Relaxed structures from a DFT study of an O vacancy near the interface of monoclinic ZrO2(001) on amorphous SiO2

They can include metastable forms and reference structures, such as a clean host or a free molecule. Learned potentials proposed many of the starting structures, and made any amorphous part.

A periodic cell (O355Si78Zr100, charge -2), relaxed in HSE06:
533
Lattice="11.6852 11.6515 0 -11.4247 11.6515 0 0 0 26.6745" pbc="T T T"
O 0.56 4.12 0.102
O 2.897 8.685 0.109
O -3.513 8.921 0.144
O 8.021 8.898 0.14
O -8.053 11.418 0.11
O 3.505 11.43 0.067
O 0.688 15.778 0.101
O 3.026 20.365 0.129
O -0.933 1.838 0.153
O 1.157 6.806 0.188
O -0.808 13.504 0.153
O 1.317 18.46 0.237
O 0.597 9.396 0.439
O -5.145 15.828 0.356
O 6.379 15.856 0.361
O -8.619 13.949 0.533
O 2.95 13.965 0.541
O 0.73 21.038 0.543
O -1.813 5.354 0.575
O -3.894 11.946 0.65
O -1.678 17.01 0.557
Zr -5.771 11.5 0.703
Zr 5.749 11.489 0.712
O 7.646 11.932 0.659
O -6.059 7.111 0.82
O 5.442 7.093 0.865
Zr -1.427 9.089 1.011
Zr 3.709 18.497 1.022
Zr -1.345 20.729 1.023
Zr 3.514 6.822 1.07
Zr 0.82 2.255 1.284
Zr -3.706 4.53 1.296
Zr 0.949 13.894 1.293
Zr -3.562 16.171 1.31
Zr 9.326 12.446 1.442
Zr -6.602 14.868 1.438
Zr 4.928 14.883 1.433
Zr 2.441 10.182 1.549
Zr -2.208 12.448 1.457
Zr 0.182 5.661 1.637
Zr -9.111 10.189 1.59
Zr 0.282 17.287 1.633
Zr -4.65 8.057 1.719
Zr 6.842 8.062 1.735
O 3.733 4.9 1.807
O -10.199 11.974 1.824
O 1.36 11.983 1.786
O 3.821 16.599 1.801
O -5.603 9.824 1.929
O 5.919 9.839 1.927
O -3.006 14.364 1.878
O 8.537 14.37 1.851
O -0.79 7.434 2.061
O -0.684 19.068 2.053
O -1.369 10.787 2.429
O 10.201 10.79 2.434
O -5.899 13.108 2.393
O 5.659 13.136 2.391
O -3.731 6.226 2.513
O -3.613 17.875 2.501
O 0.919 3.814 2.588
O -8.23 8.449 2.609
O 3.348 8.488 2.594
O 1.064 15.469 2.594
O 1.832 6.313 2.738
O -0.623 1.755 2.79
O -2.831 8.726 2.778
O 8.706 8.731 2.758
O -7.643 11.045 2.82
O 3.879 11.101 2.776
O -0.478 13.389 2.803
O 1.877 17.977 2.844
O -5.042 15.683 2.881
O 6.512 15.705 2.878
O 1.166 9.799 3.126
O -1.075 5.21 3.312
O -3.23 12.214 3.32
O 8.336 12.225 3.322
O -7.86 14.501 3.26
O 3.732 14.552 3.272
O -1.003 16.808 3.262
O 1.395 21.469 3.3
O -5.61 7.653 3.529
O 5.95 7.649 3.553
Zr 2.672 4.658 3.733
Zr 0.428 11.593 3.708
Zr -11.206 11.651 3.704
Zr 7.35 13.975 3.741
Zr -1.905 7.077 3.796
Zr -6.652 9.436 3.791
Zr 4.811 9.449 3.813
Zr -4.2 13.967 3.757
Zr 2.806 16.313 3.75
Zr -1.847 18.678 3.756
Zr -2.788 10.403 4.134
Zr 8.721 10.393 4.137
Zr -7.417 12.717 4.059
Zr 4.151 12.717 4.052
Zr -0.594 3.389 4.194
Zr -5.148 5.757 4.217
Zr 1.87 8.111 4.231
Zr -0.455 15.021 4.201
Zr -5.067 17.413 4.225
Zr 1.928 19.66 4.168
O 2.102 12.516 4.418
O 4.385 5.385 4.526
O -4.817 10.095 4.521
O 6.73 10.111 4.518
O -9.466 12.415 4.462
O 4.524 17.092 4.525
O -2.61 3.073 4.55
O -0.142 7.735 4.625
O -2.468 14.696 4.569
O -0.087 19.253 4.614
O 1.303 3.62 5.142
O 10.623 10.64 5.08
O -0.934 10.689 5.075
O -5.532 12.984 5.068
O 6.045 13.019 5.068
O 1.455 15.343 5.148
O -3.247 6.008 5.164
O 3.84 8.184 5.219
O -7.88 8.331 5.196
O -3.136 17.627 5.158
O -0.302 1.461 5.384
O 2.089 6.025 5.386
O -2.44 8.453 5.449
O -7.109 10.801 5.395
O 4.466 10.858 5.387
O -0.15 13.159 5.416
O -4.731 15.433 5.444
O 6.822 15.48 5.44
O -2.369 20.088 5.42
O 2.253 17.779 5.457
O -7.806 13.713 5.945
O 3.762 13.728 5.948
O -0.969 4.42 5.999
O -3.208 11.442 5.952
O 8.358 11.418 5.963
O -0.833 16.087 5.998
O 1.511 20.706 5.953
O 6.021 6.615 6.122
O -5.521 6.678 6.095
Zr 1.609 1.742 6.329
Zr 6.334 11.036 6.345
Zr -5.201 11.058 6.341
Zr 1.751 13.4 6.333
Zr -2.99 4.094 6.399
Zr 3.903 6.46 6.419
Zr -0.473 8.695 6.419
Zr -2.865 15.745 6.396
Zr 4.122 18.064 6.421
Zr -0.477 20.332 6.39
Zr 3.024 9.679 6.618
Zr -1.44 12.095 6.73
Zr 10.111 12.066 6.741
Zr 5.497 14.429 6.742
Zr 0.794 5.087 6.806
Zr -3.742 7.429 6.83
Zr -8.415 9.735 6.78
Zr -6.081 14.446 6.752
Zr 0.918 16.758 6.818
Zr -3.674 19.045 6.825
O 2.097 11.51 7.031
O -9.38 11.532 7.096
O 4.395 4.569 7.2
O -4.737 9.215 7.167
O 6.814 9.19 7.158
O -2.355 13.932 7.208
O 9.198 13.916 7.19
O 4.557 16.234 7.192
O -0.149 6.886 7.27
O 0.006 18.562 7.288
O -0.624 10.409 7.664
O -5.183 12.731 7.699
O 6.394 12.746 7.69
O -0.464 22.021 7.678
O 1.653 3.381 7.757
O -2.919 5.716 7.815
O -7.519 8.037 7.806
O 1.79 15.049 7.757
O -2.782 17.362 7.823
O 4.022 8.049 7.86
O 0.121 1.285 8.004
O -6.706 10.601 7.98
O 4.904 10.623 7.979
O 0.252 12.946 8.02
O -4.334 15.311 8.048
O 7.233 15.311 8.041
O 2.438 5.952 8.064
O -2.103 8.246 8.136
O 2.623 17.614 8.085
O -1.963 19.902 8.094
O 1.81 9.287 8.365
O 2.15 21.022 8.544
O -2.566 11.744 8.55
O 9.015 11.736 8.561
O -7.126 14.102 8.591
O 4.436 14.106 8.575
O -0.331 4.728 8.664
O -4.836 7.096 8.735
O 6.721 7.095 8.741
O -0.187 16.394 8.668
Zr -10.452 11.201 8.927
Zr 1.104 11.177 8.888
Zr 8.11 13.545 8.944
Zr -3.45 13.552 8.95
Zr 3.35 4.252 9.002
Zr -5.827 8.881 8.987
Zr 5.703 8.892 8.963
Zr 3.482 15.892 9.014
Zr -1.235 6.56 9.126
Zr -1.104 18.217 9.121
Zr 4.88 12.248 9.294
Zr -6.687 12.262 9.319
Zr 0.156 2.922 9.413
Zr 2.492 7.643 9.423
Zr -2.117 9.941 9.371
Zr 9.443 9.922 9.386
Zr 0.287 14.568 9.413
Zr -4.396 5.258 9.465
Zr -4.268 16.914 9.47
Zr 2.642 19.271 9.483
O -8.693 11.893 9.719
O 2.866 11.863 9.683
O -4.098 9.6 9.799
O 7.467 9.595 9.795
O -1.837 2.437 9.945
O -6.28 16.587 9.918
O 5.277 16.586 9.914
O 0.525 7.155 9.962
O -1.707 14.088 9.951
O 0.67 18.815 9.97
O -0.247 10.222 10.223
O -0.1 21.868 10.239
O -4.802 12.51 10.299
O 6.763 12.501 10.29
O 2.152 14.852 10.348
O 2.019 3.203 10.353
O -2.548 5.416 10.45
O -7.119 7.802 10.432
O 4.428 7.807 10.438
O -2.413 17.075 10.459
O 0.478 0.983 10.61
O -6.361 10.3 10.568
O 5.199 10.302 10.559
O 0.615 12.635 10.602
O -4.022 14.968 10.583
O 7.529 14.964 10.574
O 2.85 5.639 10.652
O 2.992 17.278 10.678
O -1.779 7.948 10.826
O -1.642 19.604 10.806
O 2.115 8.969 11.045
O -7.077 13.28 11.118
O 4.479 13.275 11.1
O 2.248 20.576 11.145
O 9.035 11.042 11.191
O -2.526 11.053 11.187
O -0.222 3.912 11.303
O -0.09 15.562 11.305
Zr -2.272 3.66 11.635
Zr 4.737 5.999 11.645
O -4.807 6.194 11.593
Zr -9.087 12.864 11.577
Zr 2.473 12.855 11.554
Zr -2.141 15.312 11.64
O -4.68 17.849 11.593
Zr 0.103 8.337 11.733
Zr -4.433 10.54 11.665
Zr 7.122 10.529 11.654
Zr 4.88 17.623 11.668
Zr -5.256 13.881 11.827
Zr 6.3 13.865 11.815
Zr 0.241 19.972 11.758
Zr -7.693 9.548 11.93
Zr 3.855 9.548 11.902
Zr -0.726 11.641 11.867
Zr 10.828 11.627 11.881
Zr 1.572 4.634 12.045
Zr 1.697 16.273 12.066
O -8.512 11.235 12.393
O 3.035 11.231 12.38
Zr -3.075 7.103 12.453
O -3.953 8.841 12.453
O 7.613 8.837 12.454
O -6.395 15.524 12.544
O 5.163 15.52 12.536
Zr -2.95 18.747 12.453
O 1.475 6.992 12.584
O 1.601 18.589 12.605
O -0.459 9.933 12.729
O -0.336 21.57 12.745
O 2.56 2.92 12.902
O -4.19 12.346 12.936
O 7.368 12.34 12.928
O -1.739 13.299 12.889
O 9.819 13.292 12.889
O 2.695 14.557 12.895
O -2.11 4.978 13.145
O -7.549 7.796 13.052
O 3.995 7.83 13.056
O -6.064 10.609 13.139
O 5.489 10.607 13.125
O -3.757 14.748 13.092
O 7.801 14.743 13.081
O -10.751 12.274 13.228
O 0.802 12.281 13.219
O -1.987 16.622 13.156
O 3.301 5.485 13.284
O -0.989 7.133 13.262
O 3.44 17.109 13.31
O -0.855 18.768 13.257
Si 2.718 6.969 13.607
O 4.921 13.254 13.648
Si -7.402 14.767 13.583
Si 4.156 14.76 13.577
Si 2.857 18.595 13.616
O 0.499 4.87 13.67
O -6.645 13.256 13.665
Si -3.143 13.374 13.698
Si 8.412 13.369 13.692
O 0.615 16.485 13.687
Si -0.872 5.635 13.977
Si -0.745 17.273 13.985
O 1.577 9.878 14.309
Si -6.385 11.708 14.277
Si 5.172 11.705 14.264
O 1.714 21.526 14.316
O -3.402 6.995 14.451
Si -10.746 11.334 14.526
Si 0.803 11.338 14.514
O -3.267 18.648 14.454
O 2.283 7.456 15.097
O -0.699 11.065 15.114
O 10.864 11.06 15.131
O -7.63 11.152 15.106
O 3.919 11.166 15.09
O -7.485 15.24 15.084
O 4.075 15.218 15.082
O 2.426 19.104 15.1
O -3.235 13.349 15.326
O 8.317 13.347 15.319
O -5.296 11.901 15.444
O 6.257 11.898 15.437
O -1.038 5.395 15.58
Si 1.622 8.857 15.579
O -0.907 17.051 15.59
Si 1.757 20.5 15.582
O -2.487 9.146 15.679
O 9.068 9.147 15.688
O -9.935 11.994 15.788
O 1.611 11.995 15.781
Si -3.226 7.7 15.87
Si -3.095 19.351 15.875
O 0.094 8.732 16.073
Si -1.104 9.84 16.101
O 0.225 20.366 16.063
Si -0.967 21.48 16.11
Si -8.644 11.178 16.34
Si 2.908 11.186 16.328
Si -4.54 13.04 16.284
Si 7.014 13.034 16.279
O -4.672 7.902 16.545
O -5.441 14.385 16.515
O 6.114 14.38 16.521
Si -6.832 15.239 16.544
Si 4.724 15.234 16.543
O 6.884 7.896 16.552
O -9.048 9.638 16.704
O 2.513 9.644 16.694
O 4.753 5.148 16.912
O 4.877 16.799 16.901
O -2.412 6.896 17.049
Si -1.184 5.854 17.117
Si -1.051 17.51 17.127
O -2.278 18.552 17.056
O -7.942 14.579 17.506
O 3.611 14.586 17.509
O 0.185 6.564 17.605
O -1.23 10.433 17.583
O 10.349 10.403 17.6
O -8.023 11.929 17.615
O 3.53 11.937 17.603
O 0.32 18.218 17.617
O -6.908 7.729 17.719
O 4.645 7.73 17.721
O -4.215 12.411 17.738
O 7.349 12.402 17.73
Si -5.41 8.361 17.885
Si 6.145 8.357 17.891
Si 4.223 6.189 18.037
O 6.362 9.949 17.987
O -5.196 9.954 17.983
Si 4.358 17.838 18.034
O -1.422 4.691 18.268
O 2.643 6.083 18.267
O -1.29 16.345 18.273
O 2.779 17.735 18.28
Si -8.36 13.31 18.395
Si 3.194 13.313 18.392
O 1.496 1.67 18.747
O 1.626 13.324 18.743
Si -4.486 11.174 18.776
Si 7.077 11.171 18.773
Si 1.19 6.436 18.854
Si 1.324 18.087 18.866
Si -1.43 10.719 19.143
Si 10.134 10.707 19.155
O 6.68 7.748 19.308
O -4.866 7.752 19.298
O 4.995 5.722 19.374
O -3.032 10.813 19.42
O 8.53 10.806 19.419
O 5.144 17.368 19.36
O -0.644 12.077 19.516
O 10.915 12.071 19.518
O 1.252 7.814 19.674
O -7.436 13.38 19.701
O 4.122 13.378 19.695
O 1.385 19.463 19.691
Si -0.755 4.412 19.751
O 0.622 5.267 19.818
Si -0.625 16.064 19.757
O 0.752 16.918 19.828
Si 0.382 1.476 19.909
O -5.555 11.514 19.937
O 6.011 11.52 19.935
Si 0.512 13.13 19.906
O -0.743 9.532 20.01
O -0.609 21.182 20.043
O -0.391 2.876 20.052
O -0.26 14.529 20.057
Si -5.376 6.485 20.16
Si 6.167 6.482 20.17
O -4.135 5.5 20.401
O -4.018 17.142 20.399
O -9.733 10.208 20.516
O 1.819 10.212 20.496
Si 0.7 9.028 20.557
Si 0.836 20.673 20.582
Si -6.595 12.465 20.723
Si 4.964 12.465 20.717
O -1.727 4.849 20.971
O -1.604 16.499 20.972
O 1.313 12.641 21.248
O -10.246 12.64 21.255
Si -3.185 5.026 21.617
O -6.045 6.882 21.588
O 5.506 6.874 21.603
Si -9.343 11.327 21.638
Si 2.216 11.325 21.622
O -7.741 11.656 21.577
O 3.818 11.65 21.564
O -5.618 13.434 21.552
O 5.933 13.435 21.556
Si -3.063 16.679 21.616
O 0.54 8.591 22.11
O -6.169 15.915 22.107
O 5.399 15.923 22.095
O 0.691 20.23 22.136
O -3.661 15.263 22.201
O 7.902 15.259 22.192
Si -5.169 14.689 22.445
Si 6.391 14.692 22.44
Si 5.087 5.763 22.708
Si 5.221 17.422 22.691
O -3.07 17.862 22.744
O -3.192 6.199 22.758
O -9.8 10.694 23.078
O 1.763 10.689 23.06
O 3.73 17.544 23.236
O 3.602 5.895 23.265
Si 0.784 9.427 23.476
Si 0.907 21.082 23.498
O -5.475 5.923 23.957
O -5.35 14.13 23.959
O 6.211 14.149 23.959
O -5.337 17.557 23.965
O -0.52 21.584 24.036
Si -4.056 6.655 24.075
O -0.626 9.935 24.052
Si -3.93 18.314 24.066
O -4.295 8.227 24.336
O 7.235 8.231 24.326
O -1.181 12.369 24.44
O 10.359 12.36 24.447
O -0.193 2.994 24.528
O 1.74 4.694 24.46
O -0.076 14.668 24.525
O 1.88 16.351 24.466
O 1.388 8.472 24.627
O -3.136 10.476 24.569
O 8.399 10.473 24.576
Si 3.247 5.195 24.696
O -7.863 13.098 24.679
O 3.691 13.139 24.67
Si 3.385 16.863 24.677
O 1.49 20.156 24.684
O -0.734 5.516 24.86
Si -1.62 10.87 24.899
Si 9.917 10.859 24.899
O -0.582 17.195 24.855
Si -6.586 14.094 24.986
Si 4.976 14.118 24.988
O -7.232 15.563 25.016
O 4.337 15.593 25.02
Si 0.36 4.378 25.172
Si 0.493 16.042 25.172
Si -0.34 1.614 25.311
Si -0.212 13.287 25.312
O -3.296 6.054 25.373
Si -4.147 9.484 25.376
Si 7.386 9.477 25.38
O -3.15 17.729 25.356
O -10.266 12.702 25.737
O 1.293 12.743 25.737
O -5.48 10.279 25.785
O 6.058 10.277 25.792
O 3.607 17.901 25.837
Si -1.76 6.246 25.874
O 3.461 6.201 25.88
Si -1.621 17.915 25.863
O -1.339 7.763 26.095
Si -8.636 12.744 26.068
Si 2.925 12.772 26.059
O -1.185 19.429 26.095
Si 1.408 8.281 26.234
Si 1.524 19.945 26.289
O -6.148 13.505 26.442
O 5.406 13.525 26.444
O 10.061 10.839 26.512
O -1.49 10.859 26.513
